Computed values

r2SCAN+rVV10 gives Mn2HfTe4 (C2/m) a magnetization M of 0.0 μB/atom.